Simulation summary

| formula | case | theory | remark | density of states at the Fermi level in cation plane 7 [per eV per cation] | density of states at the Fermi level in cation plane 8 [per eV per cation] |
|---|---|---|---|---|---|
| a shorted capacitor of wurtzite Al0.67Sc0.33N (0001) between Ti-ended TiN(111) electrodes | 8 cation planes thick, ordered alloy with zigzag chains of the rarer cation, rock-salt TiN strained to fit the film, abrupt single-domain model, polarized from bottom to top, with one added H atom in the bottom electrode, one per 55 Å², neutral cell, planes counted from the interface that the polarization points away from | r2SCAN+rVV10 | not checked against measurements; the electrode is strained by up to 5.6% | 0.0067 | 0.023 |
| a shorted capacitor of polar (Pca21) Hf0.5Zr0.5O2 (001) between W(110) electrodes | 8 cation planes thick, ordered alloy, bcc W strained to fit the film, abrupt single-domain model, polarization counted from cubic fluorite, with Nb in place of the metal of the electrode's first plane at its top interface, polarized toward the top interface, planes counted from the interface that the polarization points away from | r2SCAN+rVV10 | not checked against measurements | 0.017 | 0.30 |